crystal; space group; system; measured; functional; remark; electron band mass [m₀]
KB2BiO6; R-3, No. 148; -; -; LDA; -; 1.00
hexagonal ZnTe; P63mc, No. 186; -; ZnTe (F-43m): electron mass 0.12 m_e (average weighted mass); PBEsol; -; 0.09
C6HBr2N3O6; C2, No. 5; -; -; rVV10; doubtful; 4.05
Zn5MgO6; C222, No. 21; (010) in-plane biaxial strain of +1.6%; -; r²SCAN; -; 0.22
HgCa2O3; Immm, No. 71; -; -; TM; -; 0.30
3R-MoS2; R3m, No. 160; -; MoS2 (P63/mmc): electron mass 0.85 m_e (approximate, electron-doped surface layer, density of order 1e13 cm-2, ARPES); r2SCAN+D3(BJ); doubtful; 0.66
Ge2N2O; Imm2, No. 44; -; -; r2SCAN+rVV10; -; 0.32
SrGeF6; R-3m; -; -; SCAN; -; 0.60
monoclinic Cu2SiS3; Cc; +3% biaxial strain in the (001) plane, other dimensions held; -; r²SCAN; -; 0.24
3R-MoSe2; R3m, No. 160; uniaxial strain ∥ [0001]: -2%; MoSe2 (P63/mmc): electron mass 0.8 m_e (monolayer); HLE17; doubtful; 0.74
tetragonal PbCsBr3; -; -; -; HSE06; -; 0.24
Al4GaSb5; I-4m2, No. 119; -; -; vdW-DF-C09; -; 0.11
InS; Pnnm, No. 58; -; electron mass 0.4 m_e (orthorhombic); r²SCAN; -; 0.37
Na3TaS4; I-42m; -; -; HSE06; -; 1.02
C12H12S4; P21/c, No. 14; P = 6 GPa; -; rVV10; doubtful: the cell isn't fully relaxed; 4.54
Y3Ag4SbO4S4; I4mm, No. 107; in the Ag4Bi3SbO4S4 lattice; -; r²SCAN; -; 0.55